{"compound": "aminated monoclinic HfO2(001), with 3.8 bridging NH2 and 3.8 bridging OH per nm²", "system": "C atom (bonded to 2 H, O and C) of intact adsorbed EtOH, coverage 0.95 per nm²", "method": "r2SCAN ΔSCF on r2SCAN+rVV10 geometries", "remark": "its lab check passed, but had no case like this; the surface is metastable, as it has a lower form", "BE(C 1s) relative to E_vac of the surface prior to adsorption (single-line experimental calibration) [eV]": 291.78}
{"compound": "α-cristobalite SiO2(101) slab with single (Q3) silanols at a coverage of 4.9 nm⁻²", "system": "C atom (in C10H24N3O3W; bonded to N and 3 C; one of 2 alike) of the adsorbed product of the step O-W(NtBu)2(NMe2)* + O3 → O-W(NtBu)2(NMeCH2-OOOH)* (earlier: W(NtBu)2(NMe2)2 binds at O-H and loses NMe2 as HNMe2), 0.61 nm⁻² coverage", "method": "r2SCAN ΔSCF on r2SCAN+rVV10 geometries", "remark": "its lab check passed, but had no case like this; the product may have lower forms", "BE(C 1s) relative to E_vac of the surface prior to adsorption (single-line experimental calibration) [eV]": 291.35}